## SrIn2Ag (P4/mmm)
PBEsol results
lowest optical phonon at the zone centre (negative if imaginary): 72.06 cm⁻¹